First-principles data

Mn3Fe2Ga2 (I4/mmm, #139) by r2SCAN => energy of formation -0.07 eV/atom
Sr2Rh2Sn (Fdd2) by r2SCAN => energy of formation -0.54 eV/atom
TmAg2In (Fm-3m) by PBE => energy of formation -0.36 eV/atom
YbAgSb (Pnma, #62) by PBE => energy of formation -0.65 eV/atom